According to r2SCAN+rVV10, PaCs2At6 (Fm-3m) has a largest spin moment within a sphere of 1.06 μB.
At the r2SCAN+rVV10 level, TaCrSe4 (P2/m) shows a mean Bader charge (Cr) of 1.23 e, a mean Bader charge (Ta) of 1.91 e and a mean Bader charge (Se) of -0.78 e.
At the r²SCAN level, TiPd2CuAu (P21/m) shows a states at the Fermi level of 0.59 per eV per atom.
At the r²SCAN level, Zn3CuPd2Hf3 (P-62m) shows a mean Bader basin volume (Hf) of 14.2 Å³, a mean Bader basin volume (Pd) of 21.7 Å³, a mean Bader basin volume (Cu) of 15.6 Å³ and a mean Bader basin volume (Zn) of 15.6 Å³.
At the r²SCAN level, Ta2CoNi6 (C2/m) shows a mean Bader charge (Ta) of 1.26 e, a mean Bader charge (Co) of -0.40 e and a mean Bader charge (Ni) of -0.35 e.
According to r2SCAN+rVV10, Fr2NbOCl5 (I4mm) has a shear modulus of 7.3 GPa, a Young's modulus of 18.9 GPa, a Poisson ratio of 0.29, a density of 4.48 g/cm³, a hydrostatic bulk modulus of 14.9 GPa and a universal anisotropy index of 0.59.
According to r²SCAN, ZnAs (Cm) has a reflectance (450 nm) of 44 %, a reflectance (550 nm) of 45 %, a reflectance (633 nm) of 41 % and a reflectance (650 nm) of 41 %.
According to r2SCAN+rVV10, C12H26N8O10Pt (P-1) has a cohesive energy with spin-orbit coupling of 4.35 eV/atom.